Simulation summary

CuSb [P63/mmc] was studied in PBEsol, where its density equals 8.17 g/cm³, its energy above competing phases equals 2 meV/atom and its states at Fermi level equals 0.46 per eV per atom.
Within r2SCAN+rVV10, GeS2F12 [Pnnm] is found to have a density of 2.91 g/cm³, an energy above competing phases of -17 meV/atom and a cohesive energy of 3.49 eV/atom.
thallium(I) arsenate [P63] was studied in r2SCAN, where its density equals 7.26 g/cm³, its energy above competing phases equals -91 meV/atom and its cohesive energy equals 3.75 eV/atom.
In the lab, NaBa4B3N6 (Im-3m) shows a density of 4.61 g/cm³ (cubic, calculated from X-ray cell). NaBa4B3N6 [Im-3m] was studied in r2SCAN, where its density equals 4.62 g/cm³, its energy above competing phases equals -39 meV/atom and its cohesive energy equals 5.22 eV/atom.
Within r2SCAN+rVV10, Ce4OsGa [C2/c] is found to have a density of 9.67 g/cm³, an energy above competing phases of 28 meV/atom, a cohesive energy of 5.11 eV/atom and a states at Fermi level of 1.55 per eV per atom.
Within r2SCAN+rVV10, Li2TeCl6 [P321] is found to have a density of 2.90 g/cm³, an energy above competing phases of 21 meV/atom and a cohesive energy of 2.87 eV/atom.
Zr3GaO [Cmcm] was studied in LDA, where its density equals 7.40 g/cm³, its energy above competing phases equals -11 meV/atom and its states at Fermi level equals 0.47 per eV per atom.
Measurements on SrLaGa3O7 (P-421m) find a density of 5.25 g/cm³ (single crystal, 298 K, approximate, pink Er-doped crystal, specific gravity). SrLaGa3O7 [Cmm2] was studied in r2SCAN, where its density equals 5.25 g/cm³, its energy above competing phases equals -12 meV/atom and its cohesive energy equals 5.50 eV/atom.
Rh5Al2Si [Pbam] was studied in r2SCAN, where its density equals 9.34 g/cm³, its energy above competing phases equals -12 meV/atom, its cohesive energy equals 5.75 eV/atom and its states at Fermi level equals 0.37 per eV per atom.
MgGe26Te27 [Fm-3m] was studied in HSEsol, where its density equals 6.42 g/cm³ and its energy above competing phases equals 32 meV/atom.
Within r2SCAN+rVV10, Sc5Al2Ge2 [Pnma] (no spin) is found to have a density of 3.83 g/cm³, a cohesive energy of 4.72 eV/atom and a states at Fermi level of 0.707 per eV per atom.
Within r2SCAN, SrGaAlS4 [Fddd] is found to have a density of 3.14 g/cm³, an energy above competing phases of 2 meV/atom and a cohesive energy of 4.40 eV/atom.
Ba7CaNb4V4O24 [P1] was studied in HSE06, where its density equals 6.26 g/cm³ and its energy above competing phases equals 13 meV/atom.
Ce4GeTe3 [I4/mmm] was studied in r2SCAN+rVV10, where its density equals 6.58 g/cm³, its energy above competing phases equals 23 meV/atom, its cohesive energy equals 5.15 eV/atom and its states at Fermi level equals 0.58 per eV per atom.
Ca3Ag2Zn2P4 [P-3m1] was studied in r2SCAN+rVV10, where its density equals 4.46 g/cm³, its energy above competing phases equals 47 meV/atom, its cohesive energy equals 3.59 eV/atom and its states at Fermi level equals 0.04 per eV per atom.
Cu2Ga2SeS3 [C2] was studied in r2SCAN+rVV10, where its density equals 4.80 g/cm³, its energy above competing phases equals 5 meV/atom and its cohesive energy equals 3.95 eV/atom.
When CsSmZnTe3 (Cmcm) is measured, the density is 5.575 g/cm³ (orthorhombic, 153 K, calculated from X-ray cell). CsSmZnTe3 [Cmcm] was studied in HSE06+D3, where its density equals 5.88 g/cm³ and its energy above competing phases equals -12 meV/atom.
As measured, CuInS2 (I-42d) has a density of 4.75 g/cm³ (chalcopyrite). Within r2SCAN+rVV10, chalcopyrite copper indium sulfide [I-42d] is found to have a density of 4.81 g/cm³, an energy above competing phases of -33 meV/atom and a cohesive energy of 3.87 eV/atom.
Ba2Mg16Ga [R3m] was studied in r2SCAN, where its density equals 2.46 g/cm³, its energy above competing phases equals 28 meV/atom, its cohesive energy equals 1.88 eV/atom and its states at Fermi level equals 0.45 per eV per atom.
In7IrAs8S32 [I-4] was studied in r2SCAN+rVV10, where its density equals 3.62 g/cm³, its energy above competing phases equals 134 meV/atom and its cohesive energy equals 3.36 eV/atom.
Within r2SCAN+rVV10, LiAgI2 [P3m1] is found to have a density of 4.57 g/cm³, an energy above competing phases of 13 meV/atom and a cohesive energy of 2.71 eV/atom.
Within r2SCAN, UIrGe2 [Immm] is found to have a density of 12.40 g/cm³, an energy above competing phases of -63 meV/atom, a cohesive energy of 5.73 eV/atom and a states at Fermi level of 0.60 per eV per atom.
ReSi23O48 [P1] was studied in r2SCAN, where its density equals 1.58 g/cm³, its energy above competing phases equals 73 meV/atom and its cohesive energy equals 6.38 eV/atom.
Ca2CuGe [P21/m] was studied in r2SCAN, where its density equals 3.69 g/cm³, its energy above competing phases equals 93 meV/atom, its cohesive energy equals 3.44 eV/atom and its states at Fermi level equals 0.59 per eV per atom.
Ca4SeS3 [Pm-3m] was studied in r2SCAN, where its density equals 2.92 g/cm³, its energy above competing phases equals 13 meV/atom and its cohesive energy equals 4.88 eV/atom.
Within r2SCAN, Ti3AlC4 [Pm-3m] is found to have a density of 4.52 g/cm³, an energy above competing phases of 233 meV/atom, a cohesive energy of 6.56 eV/atom and a states at Fermi level of 0.35 per eV per atom.
Within r2SCAN, AgCoS2 [R-3m] is found to have a density of 5.59 g/cm³ and a cohesive energy of 3.78 eV/atom.
Measurements on ZrC (NaCl type, Fm-3m) find a cohesive energy of 7.875 eV per atom. Measurements on ZrC (rocksalt, Fm-3m) find a density of 6.5 g/cm³ (298 K). B1 zirconium carbide (no spin) was studied in r2SCAN, where its density equals 6.56 g/cm³, its cohesive energy equals 7.65 eV/atom and its states at Fermi level equals 0.129 per eV per atom.
Within r2SCAN, Sr3LaMn2O8 [Amm2] is found to have a density of 5.76 g/cm³, an energy above competing phases of -12 meV/atom, a cohesive energy of 5.67 eV/atom and a states at Fermi level of 0.06 per eV per atom.
Au32C [Pm-3m] (no spin) was studied in r2SCAN, where its density equals 18.33 g/cm³, its cohesive energy equals 3.41 eV/atom and its states at Fermi level equals 0.344 per eV per atom.
Fe3NiSi [P213] was studied in r2SCAN, where its density equals 7.31 g/cm³, its energy above competing phases equals 4 meV/atom, its cohesive energy equals 4.92 eV/atom and its states at Fermi level equals 0.71 per eV per atom.
Within r2SCAN, NbZn3Ga3 [R-3m] is found to have a density of 7.07 g/cm³, an energy above competing phases of -2 meV/atom, a cohesive energy of 2.97 eV/atom and a states at Fermi level of 0.20 per eV per atom.